1. Fe6Ga [R-3m]: r2SCAN meta-GGA elongation of the equilibrium shape 1, flatness of the equilibrium shape 1.04, mean surface energy of the equilibrium shape 2.29 J/m², formation energy of a 5 nm particle 0.138 eV per atom, sphericity of the equilibrium shape 0.97
2. ZrVMo [Imma]: r2SCAN meta-GGA elongation of the equilibrium shape 1.01, flatness of the equilibrium shape 1.03, mean surface energy of the equilibrium shape 2.44 J/m², formation energy of a 5 nm particle 0.225 eV per atom, sphericity of the equilibrium shape 0.97
3. Mn13Si2 [P-1]: r2SCAN meta-GGA elongation of the equilibrium shape 1.04, flatness of the equilibrium shape 1.1, share of the equilibrium shape on its main form of face 23 %, mean surface energy of the equilibrium shape 1.631 J/m², formation energy of a 5 nm particle 0.100 eV per atom, sphericity of the equilibrium shape 0.94
4. BaSr2O3 [P-3m1]: r2SCAN meta-GGA elongation of the equilibrium shape 1.01, flatness of the equilibrium shape 1, share of the equilibrium shape on its main form of face 100 %, mean surface energy of the equilibrium shape 0.516 J/m², formation energy of a 5 nm particle -2.795 eV per atom, sphericity of the equilibrium shape 0.81
5. Ba3CdNb2O9 [P-3m1]: r2SCAN meta-GGA elongation of the equilibrium shape 1, flatness of the equilibrium shape 1.21, share of the equilibrium shape on its main form of face 54 %, mean surface energy of the equilibrium shape 0.931 J/m², formation energy of a 5 nm particle -2.858 eV per atom, sphericity of the equilibrium shape 0.93
6. Ti6O [P-31m]: r2SCAN+rVV10 elongation of the equilibrium shape 1.04, flatness of the equilibrium shape 1, share of the equilibrium shape on its main form of face 32 %, mean surface energy of the equilibrium shape 2.362 J/m², formation energy of a 5 nm particle -0.613 eV per atom, sphericity of the equilibrium shape 0.95
7. trigonal Li2ZrF6: r2SCAN meta-GGA elongation of the equilibrium shape 1.43, flatness of the equilibrium shape 1, share of the equilibrium shape on its main form of face 49 %, mean surface energy of the equilibrium shape 0.41 J/m², formation energy of a 5 nm particle -3.652 eV per atom, sphericity of the equilibrium shape 0.92
8. LaVO4 [I4_1/a]: r2SCAN meta-GGA elongation of the equilibrium shape 1, flatness of the equilibrium shape 1.2, share of the equilibrium shape on its main form of face 46 %, mean surface energy of the equilibrium shape 0.84 J/m², formation energy of a 5 nm particle -3.178 eV per atom, sphericity of the equilibrium shape 0.936
9. Mn2Pd5Cu [I4/mmm]: r2SCAN meta-GGA elongation of the equilibrium shape 1.01, flatness of the equilibrium shape 1, mean surface energy of the equilibrium shape 1.60 J/m², formation energy of a 5 nm particle -0.170 eV per atom, sphericity of the equilibrium shape 0.94
10. Sc3Fe2Si3 [Cmcm]: r2SCAN meta-GGA elongation of the equilibrium shape 1.13, flatness of the equilibrium shape 1.24, share of the equilibrium shape on its main form of face 22 %, mean surface energy of the equilibrium shape 1.663 J/m², formation energy of a 5 nm particle -0.462 eV per atom, sphericity of the equilibrium shape 0.94
11. Sc5S2 [C2/c]: r2SCAN meta-GGA elongation of the equilibrium shape 1.09, flatness of the equilibrium shape 1.03, share of the equilibrium shape on its main form of face 13 %, mean surface energy of the equilibrium shape 1.163 J/m², formation energy of a 5 nm particle -0.935 eV per atom, sphericity of the equilibrium shape 0.96
12. Y5Sb4S [I4/m]: r2SCAN meta-GGA elongation of the equilibrium shape 1, flatness of the equilibrium shape 1.03, mean surface energy of the equilibrium shape 0.56 J/m², formation energy of a 5 nm particle -1.404 eV per atom, sphericity of the equilibrium shape 0.81